Computed values

At the TASK level, aluminum sulfide (space group Pna21, no. 33) shows a median photon energy of the optical transitions of 8.120 eV.